compound, space group, method, remark, result
Fe₁₃Ge₃, "Pm3̄m, no. 221", r²SCAN, -, magnetic moment per atom 2.09 μ_B/atom
a-Si₀.₈Ta₀.₂O₂.₁ on top of 4H-SiC, -, r²SCAN, a learned potential made the glass, density of the insulating layer 3.26 g/cm3; ε∞ of the gate dielectric 2.46